Computed values

r²SCAN run on O₆Pb₂RuTi [#6] (remark: doubtful: the gap is so narrow that the bands may be inverted) finished: electron effective mass m* = 2.17 m0
LDA run on MgB2F8 [C2/m] finished: electron effective mass m* = 0.75 m0
PBEsol+D3(BJ) run on Cs3GaAs2 [C2/c] finished: electron effective mass m* = 0.24 m0
LDA run on ZrSHCl [R3m] finished: electron effective mass m* = 0.92 m0
mTASK run on AsHgP [#160] finished: electron effective mass m* = 0.22 m0
rVV10 run on MoTe₂ [#187] finished: electron effective mass m* = 0.56 m0
r²SCAN run on NaPRb₂ [#194] finished: electron effective mass m* = 0.17 m0
r²SCAN+rVV10 run on MgWO4 [C2/c] finished: electron effective mass m* = 2.78 m0
HISS run on ordered In₀.₃₇₅Ga₀.₆₂₅Se₀.₅S₀.₅ [#6], two-dimensional structure, 2 monolayers finished: electron effective mass m* = 0.26 m0
LDA run on Mn2SeSO8 [Amm2] finished: electron effective mass m* = 1.27 m0
optB88-vdW run on Ba₃CaO₆Sr₂ [#189] finished: electron effective mass m* = 0.61 m0
r²SCAN+D3(BJ)-ATM run on BeHSbSr [#156] finished: electron effective mass m* = 0.48 m0
PBEsol run on AgGaSTe [I212121] finished: electron effective mass m* = 0.08 m0
r²SCAN run on ordered Al₀.₂₅In₀.₇₅P₀.₂₅As₀.₂₅Sb₀.₅ [#38] (remark: doubtful: the gap is so narrow that the bands may be inverted) finished: electron effective mass m* = 0.04 m0
PBEsol run on CdMg₂S₆Zn₃ [#157] finished: electron effective mass m* = 0.19 m0
EV93 run on CsCaI3 [R-3c] finished: electron effective mass m* = 0.84 m0